{"formula": "Rh3PtAl4", "sg": "P4/mmm", "case": "(110) surface, 4.1 Å film", "xc": "HSE06", "computed band-gap energy [eV]": 0.0}
{"formula": "Pd2Sn2Te7Se", "sg": "P1", "xc": "PBEsol", "computed band-gap energy [eV]": 0.0}
{"formula": "BaCdO2", "sg": "Pnma", "case": "(001) surface, 11.9 Å film", "xc": "HSE03", "computed band-gap energy [eV]": 2.4}
{"formula": "Co4Ga3Ge (cobalt gallium germanide)", "sg": "P4/mmm", "case": "(110) face, film 8.0 angstroms in thickness", "xc": "HSE12", "computed band-gap energy [eV]": 0.0}